the P21/c monoclinic phase of Hf0.75Zr0.25O2 with Y dopants at 12.5% of cation sites and charge-neutralizing O vacancies at 3.12% of sites (stress-free, one quasi-random Hf21Zr7Y4O62 cell) was studied in DFT (LDA) (remark: not checked against measurements), where its computed energy band gap (counting any defect levels) equals 3.5 eV.
Within RPBE on r2SCAN geometries, solute Co atoms in zirconium carbide (ZrC) in Fm-3m (rich limits set by the pure elements or spontaneous vacancies, ignoring other compounds) (remark: the same calculation in r2SCAN missed its lab check) is found to have a Zr-rich equilibrium activation enthalpy of diffusion via V_C, with its most stable site as the zero of energy of 1.56 eV and a C-rich equilibrium activation enthalpy of diffusion via V_C, with its most stable site as the zero of energy of 3.17 eV.
Within r2SCAN+rVV10, the band of the umbrella of CH3 bonded to Si (one mode per cell) at the reacting site after the step SiH3CH3(g) → SiH3* + CH3* (at the two atoms of one dimer (bare Si and bare Ge)) on otherwise H-covered Si(001)-2×1 (2.4 nm² cell) (remark: the product may have lower forms) is found to have a vibrational frequency in the harmonic approximation of 1251 1/cm and a harmonic vibrational frequency upon H-to-D isotopic substitution of 977 1/cm.
the gas-phase ion-pair formation e⁻ + W(CO)4(PMe3) → W(CO)3(PMe3)⁻ + CO⁺ + e⁻ was studied in PBE0-D3(BJ)//ωB97X-D3(BJ) (remark: not checked against measurements), where its thermodynamic threshold (T = 0 K) equals 14.75 eV.
A Ga atom (bonded to 5 O; 3.91 Å from the defect) at an O vacancy holding one H (charge +1; as H on metal; the missing O was bonded to 4 In; nearest metals In at 1.9 Å, In at 2.3 Å, In at 2.6 Å, In at 2.8 Å and In at 3.3 Å) in indium gallium oxide (amorphous, 3 In per 1 Ga) was studied in DFT (r2SCAN) (remark: such values missed their lab check; a learned potential made the glass), where its C_Q(⁷¹Ga) equals 22.5 MHz and its quadrupolar asymmetry equals 0.36.
Within harmonic transition-state theory on optB88-vdW//rev-vdW-DF2, the WO(C2H5)F3* + H* → WOF3* + C2H6* step on the (110) surface of W (remark: the same calculation in rev-vdW-DF2 missed its lab check on barriers) is found to have a log10 k_fwd (s⁻¹ per site, unit coverages) at 200 °C of 1.1, a log10 k_fwd (s⁻¹ per site, unit coverages) at 300 °C of 3.3, a log10 k_fwd (s⁻¹ per site, unit coverages) at 400 °C of 4.9 and a log10 kb (s⁻¹ per site, unit coverages) at 300 °C of -0.8.
The etch step (*NH)Si(CH3)3 + HF(g) + H2O(g) → *NH2 + H2O(g) + SiF(CH3)3(g) (HF breaking the last Si-N back bond, with H2O as the proton's relay) on low-cristobalite SiO2(101) carrying 4.9 single silanol (≡Si–OH) sites per nm² (1.63 nm² cell) was studied in HSE06-D3(BJ)//r2SCAN+rVV10 with a CCSD(T) cluster correction (remark: not checked against measurements; a better way to the gas may need less), where its ΔE for desorbing both volatile reaction products equals 1.18 eV.
Within RPBE//rev-vdW-DF2, the reaction Cu(acac)2(g) + 3/2 [AlI3]2(g) + 5/2 H2(g) → CuAl(s) + 2 Al(acac)I2(g) + 5 HI(g) (acac: acetylacetonate) (remark: this method missed its lab check, putting depositions too far uphill) is found to have a reaction energy without zero-point or thermal corrections of 0.18 eV, a Gibbs free energy of reaction at 200 °C and 1 bar partial pressure of each gas of -1.35 eV, a Gibbs free energy of reaction at 300 °C and 1 bar partial pressure of each gas of -1.63 eV and a Gibbs free energy of reaction at 400 °C and 1 bar partial pressure of each gas of -1.91 eV.
Within DFT-PBEsol, the 16-formula-unit cell of α-PbO2-phase TiO2 containing 1 Nd and 1 Ta in place of Ti atoms (lowest arrangement found, stress-free) (remark: the same calculation in r2SCAN+rVV10 missed its lab check; the rutile cell is partly reconstructed; the rutile cell can't hold a distortion that may lower it; the α-PbO2-type cell is partly reconstructed; these methods wrongly put other TiO2 phases below rutile; the α-PbO2-type cell's phonons weren't tested) is found to have a relative phase energy E − E(rutile) of -58.8 meV per formula unit.
The lithium–sulfur complex (Li_Al–S_N) in wurtzite AlN (charge 0, spin 1/2, about Cs symmetry, nucleus: Al with 4 N at 1.87 to 1.90 Å, 1.9 Å from the atom with the most spin, mean of 2 alike) was studied in PBEsol on HSE06 geometries (remark: the isotropic part lacks core polarization), where its ²⁷Al isotropic hyperfine coupling constant equals -19.6 MHz and its ²⁷Al anisotropic hyperfine constant b (A∥ = a + 2b) equals 0.79 MHz.
Within rev-vdW-DF2, the reaction IrCp(CO)2(g) + 5/2 NH3(g) → Ir(s) + 5/2 C2H4(g) + 2 CO(g) + 5/4 H2(g) + 5/4 N2(g) (remark: this method missed its lab check, putting depositions too far uphill) is found to have a reaction energy without zero-point or thermal corrections of 3.16 eV, a Gibbs free energy of reaction at 200 °C and 1 bar partial pressure of each gas of 0.21 eV, a Gibbs free energy of reaction at 300 °C and 1 bar partial pressure of each gas of -0.30 eV and a Gibbs free energy of reaction at 400 °C and 1 bar partial pressure of each gas of -0.81 eV.
Within DFT (r2SCAN), a V_O–F complex near the m-HfO2(001)/a-SiO2 interface (0.5 Å into the monoclinic HfO2 from interface 2) (remark: one site in one model; not checked against measurements) is found to have a fluorine binding energy (positive when bound, relative to the free atom) for a charge-conserving reaction at q = 0 of 6.00 eV.
Within PBEsol on HSE06 geometries, the fluorine–fluorine complex (F_O–F_O) in rutile TiO2 in P42/mnm (charge 0, spin 1, about C2 symmetry, nucleus: Ti with 6 O at 1.87 to 2.03 Å, 2.87 Å from the atom with the most spin, mean of 2 alike) (remark: not checked against measurements) is found to have a CQ(⁴⁷Ti) of 22.3 MHz.
Within DFT-PBEsol, the band of the C-H stretch of CH3 bonded to three Mo (the 2nd highest in wavenumber of 3 such; one mode per cell) at the reacting site after the step InMe3 → InMe2* + Me* on bare Mo(110) (1.1 nm² cell) (remark: not checked against measurements; the product may have lower forms) is found to have an infrared band strength per cell for out-of-plane polarisation of 0.1 km/mol.
A Cl atom (in Cl3Ti; bonded to Ti) of the adsorbed product of the step O-H* + TiCl4 → O-TiCl3* + HCl on hydroxylated monoclinic ZrO2 (-111) facet with 4.5 μ-OH groups per nm² (coverage 0.75 per nm²) was studied in HSE06 ΔSCF on r2SCAN+rVV10 geometries (remark: not checked against measurements; the product may have lower forms), where its ΔBE(Cl 2p3/2) vs. Cl bonded to Ti in TiCl4(g) equals -3.30 eV.
The reaction Al(C2H5)3* → Al vacancy + Al(C2H5)3(g) at a top Al atom (originally bonded to 5 F) on α-AlF3(11-20) (1.39 nm² cell) was studied in ωB97M-V//r2SCAN+rVV10 (remark: not checked against measurements; a state may be metastable), where its E_des(etch product) equals 2.38 eV.
Within r2SCAN+rVV10, substitutional Co on the Pd site in a freestanding pentagonal PdS2 monolayer (remark: such values missed their lab check) is found to have a (0/−) acceptor level above the valence band of 1.84 eV, a (0/−) acceptor level below the conduction band of -0.40 eV and a position of the 0/-1 defect transition level relative to E_vac of -3.92 eV.
Ca on Hf's site next to a vacancy of O in monoclinic HfO2 in P21/c (charge -2, on the O site with 3 Hf at 2.04 to 2.14 Å) was studied in DFT (r2SCAN) (remark: such values missed their lab check, which had only other elements; the frozen core may make Hf's shifts 10 to 20% too large), where its initial-state Hf 4f core-level binding energy shift relative to the pristine crystal for an atom 2.6 Å from the defect center equals -0.88 eV, its initial-state Hf 4f core-level binding energy shift relative to the pristine crystal for an atom 2.8 Å from the defect center equals -0.60 eV and its initial-state Hf 4f core-level binding energy shift relative to the pristine crystal for an atom 3.8 Å from the defect center equals -0.42 eV.
Within r2SCAN on r2SCAN+rVV10 geometries, the reaction In-O + H2 → In-H + H-O of one molecule with one In-O bond in a-In2O3 (at one 2.24 Å bond picked as typical, with the attacked In bonded to 6 O, and the leaving O to 4 In at angles of 97°, 99° and 111° to the bond) (remark: the same calculation in r2SCAN+rVV10 missed its lab check on reaction energies; a learned potential made the glass; other bonds change too; the search is unsure in glasses with a metal; reducing the cations instead may be far more favourable) is found to have a ΔEr with respect to the isolated gas molecule and the empty glass host (exothermic if < 0) of 1.01 eV.
Within PBEsol on rescaled r2SCAN geometries, (100) cleavage with Zn replacing Cu atoms at the fracture plane in Cu in Fm-3m (3.92 Zn per nm² or 1 per 4 primitive cells of the plane, neutral cell, cut between atomic planes 1.79 Å apart) (remark: the same calculation in r2SCAN missed its lab check) is found to have a change in relaxed ideal work of fracture per Zn atom (energy at the new surface minus that in the bulk, negative if embrittling) of -0.29 eV and a relative change in relaxed W_sep vs. the pure crystal of -5.1 %.
An O atom (neighbours Ga at 1.87 Å (which has 4 O), Ga at 1.88 Å (4 O), Ga at 1.91 Å (4 O)) in amorphous In-Ga oxide (In:Ga = 1:2) (defect-free, quenched sample 5, 1 eV broadening, energy scale calibrated to ZnO's measured peak) was studied in LAK with a full core hole on r2SCAN geometries (remark: not checked against measurements; a learned potential made the glass), where its peak absorption cross section at the oxygen K edge (1st peak out of 2) equals 1.42 Mb and its O K-edge absorption cross section at the 2nd of 2 peaks equals 1.08 Mb.
An O atom (bonded to 1 Ga and 2 Zn; 3.45 Å from the defect) at an O vacancy (charge +2; the missing O was bonded to 4 Zn; nearest metals Zn at 2.1 Å, Zn at 2.6 Å, Zn at 2.7 Å, Zn at 2.8 Å and Zn at 3.4 Å) in gallium zinc oxide (amorphous, 1 Ga per 5 Zn) was studied in DFT (r2SCAN) (remark: such values missed their lab check; a learned potential made the glass), where its electric quadrupole coupling constant C_Q of the O-17 nucleus equals 4.54 MHz and its quadrupolar asymmetry equals 0.77.
The nitrogen–silicon complex (N_O–Si_La) in hexagonal La2O3 in P-3m1 (charge -1, spin 1/2, on the O site with 4 La at a mean 2.39 Å, about C1 symmetry, nucleus: La with 7 O at 2.40 to 2.91 Å, 3.81 Å from the atom with the most spin) was studied in r2SCAN on HSE06 geometries (remark: this charge is never the stable one; the cell is far too small for this state; the isotropic part lacks core polarization), where its A_iso(¹³⁹La) equals 38.8 MHz and its axial component T of the ¹³⁹La A-tensor (A∥ = a_iso + 2T) equals 9.99 MHz.
The germanium–hafnium complex (Ge_Al–Hf_Al) in corundum (Al2O3) (charge +1, spin 1/2, about C3 symmetry, nucleus: O with 2 Al at 1.83 Å and 1 Hf at 2.06 Å, 2.34 Å from the atom with the most spin, mean of 3 alike) was studied in r2SCAN on HSE06 geometries (remark: this charge is never the stable one), where its ¹⁷O quadrupolar coupling constant CQ equals -2.36 MHz and its spin-up minus spin-down electron count in the atom's Voronoi cell equals 0.113 electrons.
Within RPBE, manganese diffusion along the CSL heterointerface of Rh(111) and Al-terminated α-phase Al2O3(0001) (matched at 3:1 surface cells, rotated by 30°, Al2O3 strained by -2.2% and -2.2%) (remark: the same calculation in r2SCAN missed its lab check; an idealized interface; the cell's two interfaces act on each other across the thin layer) is found to have a diffusion activation energy along [-101], including any defect formation of 2.37 eV, a diffusion activation energy along [1-21], including any defect formation of 2.37 eV, a minimum activation energy over directions, referenced to bulk diffusion of -0.97 eV and an activation energy in the easiest direction minus the bulk value, plus the segregation energy of -1.17 eV.
Within ωB97X-D3(BJ), the abstraction TS for Ga(C2H5)3(g) + CH3(g) → Ga(C2H4)(C2H5)2(g) + CH4(g) (doublet path) is found to have a r_C–H (breaking bond) of 1.30 angstrom, a bond order (Mayer) of the C–H bond undergoing cleavage of 0.58, a d(C–H) of the forming bond of 1.41 angstrom and a Mayer bond order of the forming C-H bond of 0.46.
Within DFT (r2SCAN), BAs in F-43m (in compression along [100], other stresses relaxed) is found to have a d(B–As) of the most stretched bond at compressive strain εc = 10% of 2.043 angstrom, a d(B–As) of the most stretched bond at compressive strain εc = 12% of 2.042 angstrom, a d(B–As) of the most stretched bond at compressive strain εc = 14% of 2.042 angstrom, a d(B–As) of the most stretched bond at compressive strain εc = 16% of 2.043 angstrom, a d(B–As) of the most stretched bond at compressive strain εc = 18% of 2.045 angstrom and a d(B–As) of the most stretched bond at compressive strain εc = 20% of 2.048 angstrom.
outward migration of nitrogen at the Si/Ti-terminated (0001) surface of Ti5Si3 (2.1 N atoms/nm², from its most stable site 2.15 to 4.3 Å deep to that up to 2.15 Å deep) was studied in r2SCAN+rVV10 on rescaled rev-vdW-DF2 geometries (remark: not checked against measurements; the slab may have a lower magnetic state), where its Ea (overall, without ZPE) equals 3.48 eV.
the reaction Ru(CO)5* → Ru(CO)4* + CO* on Ru(0001) precovered with 7.5 NH per nm² (1.59 nm² cell) was studied in rev-vdW-DF2 (remark: this method missed its lab check on clean surfaces' barriers; the layer has a lower arrangement that the search missed; any barrier to entering the layer is left out), where its ETS − E(gas-phase reactant) equals -4.31 eV.
WCl* dissociation into W* and Cl* on I-precovered, Si-terminated tetragonal WSi2(112) (4.8 I/nm²) (1.24 nm² cell) was studied in harmonic transition-state theory on optB88-vdW//rev-vdW-DF2 (remark: the same calculation in rev-vdW-DF2 missed its lab check on clean surfaces' barriers; the saddle has no imaginary mode on a rigid slab; the surface itself rearranges; the layer rearranges into a higher form than its reference, and a lower one may exist), where its log₁₀ of the forward rate constant kf (s⁻¹) at 200 °C equals 7.9, its log₁₀ of the forward rate constant kf (s⁻¹) at 300 °C equals 8.7 and its log₁₀ of the forward rate constant kf (s⁻¹) at 400 °C equals 9.2.
A random distribution of In on the Si sublattice of titanium silicide (TiSi2) in Fddd (11.9 per 100 lattice sites, or 18% of the Si sites) was studied in DFT-PBEsol, where its RMS atomic displacement from lattice sites equals 0.14 angstrom and its maximum principal strain across cells, referenced to the volume-matched perfect crystal, with an uncertainty of up to 2 percentage points equals 0.5 %.
Within PBEsol on r2SCAN geometries, Ir on Rh's site in RhAl in Pm-3m (remark: not checked against measurements) is found to have a heat of solution of iridium (references: bulk Ir and bulk Rh) of 0.31 eV.